At the Boltzmann equation in r2SCAN level, CdRh2O4 (Fd-3m) shows a ratio of coherence conductivity κ_c to total lattice thermal conductivity κ_L at 300 K (BTE with the r2SCAN functional) of 2.00 %, a ratio of largest to smallest principal lattice thermal conductivity at 300 K from the phonon Boltzmann equation at the r²SCAN level of 1.00, a κ_lat along the lowest-conductivity axis (T = 300 K, BTE, r²SCAN) of 25.14 W m-1 K-1, an average phonon linewidth-to-frequency ratio at 300 K from the Boltzmann transport equation with r2SCAN of 0.50 % and a Tr(κ_L)/3 (r2SCAN, T = 300 K) of 25.1 W m-1 K-1.
At the Boltzmann equation in r2SCAN level, Ca₅Ga₆O₁₄ (Cmc2₁) shows a ratio of coherence conductivity κ_c to total lattice thermal conductivity κ_L at 300 K (BTE with the r2SCAN functional) of 33.14 % and an average phonon linewidth-to-frequency ratio at 300 K from the Boltzmann transport equation with r2SCAN of 3.02 %.